Computed values

Calculations on CaAs2S3O (space group Cm) with DFT (PBEsol) (remark: without LO-TO splitting) yield a highest zone-center phonon frequency of 646 cm⁻¹.
With DFT (r2SCAN), we obtain for the magnesium tungsten sulfide MgWS<sub>4</sub> (space group #13) a lattice constant a of 5.713 Å, a lattice constant b of 7.170 Å, a lattice constant c of 6.009 Å, a density of 4.538 g/cm³, a mean distance to the nearest neighbour of 2.324 Å and a β of the conventional cell of 90.73 °.
Calculations on Mo2W3C5 (space group Amm2) (on the lattice of Ta2W3C5) with DFT (r2SCAN) yield a calculated band gap of 0.00 eV.
With DFT (PBEsol), we obtain for the Ta-Au compound TaAu (space group #63) (remark: without LO-TO splitting) a highest zone-center phonon frequency of 180 cm⁻¹.